First-principles data

r2SCAN meta-GGA predicts that Y₃O₄F (C2/c, #15) has a modulus of rigidity (G) of 60 GPa and a Young's modulus E of 152 GPa.
r2SCAN+rVV10 predicts that K2HgSnTe4 (I-42m) has a modulus of rigidity (G) of 13 GPa and a Young's modulus E of 32 GPa.
r2SCAN meta-GGA gives LuAuO2 (R-3m) a modulus of rigidity (G) of 32 GPa and a Young's modulus E of 89 GPa.
r2SCAN+rVV10 predicts that Tl2Hg2ZnS4 (C2/c) has a modulus of rigidity (G) of 13 GPa and a Young's modulus E of 34 GPa.
r2SCAN meta-GGA gives LaTa₂O₅N (P2₁, #4) a modulus of rigidity (G) of 91 GPa and a Young's modulus E of 233 GPa.
r2SCAN meta-GGA gives Ac₄GeS₃ (I4/mmm, #139) a modulus of rigidity (G) of 39 GPa and a Young's modulus E of 97 GPa.
r2SCAN+rVV10 gives CdZnSb4 (P21/c) a modulus of rigidity (G) of 20 GPa and a Young's modulus E of 51 GPa.
GGA-PBEsol gives HfB₄ (P4/mbm, #127) a modulus of rigidity (G) of 90 GPa and a Young's modulus E of 237 GPa.
r2SCAN+rVV10 gives Cd₇In₆Si₄As₁₆ (I4̄3m, #217) a modulus of rigidity (G) of 27 GPa and a Young's modulus E of 70 GPa.
r2SCAN meta-GGA predicts that MnSiB (I4mm) has a modulus of rigidity (G) of 212 GPa and a Young's modulus E of 505 GPa.
r2SCAN+U+rVV10 gives K₅MnZrTaO₅F₆ (P4/nmm, #129) a modulus of rigidity (G) of 40 GPa and a Young's modulus E of 103 GPa.
r2SCAN meta-GGA predicts that Cu3InTe2I2 (P-4m2) has a modulus of rigidity (G) of 18 GPa and a Young's modulus E of 49 GPa.
r2SCAN+rVV10 predicts that IrTe2 (Pa-3) has a modulus of rigidity (G) of 63 GPa and a Young's modulus E of 161 GPa.
r2SCAN meta-GGA predicts that Ti6Ni16Si7 (Fm-3m) has a modulus of rigidity (G) of 116 GPa and a Young's modulus E of 295 GPa.
r2SCAN+rVV10 gives Ba₄PdP₂ (I4̄2d, #122) a modulus of rigidity (G) of 19 GPa and a Young's modulus E of 48 GPa.
GGA-PBEsol gives La₆Ga₂₄Sb₂₉ (P3̄m1, #164) a modulus of rigidity (G) of 27 GPa and a Young's modulus E of 70 GPa.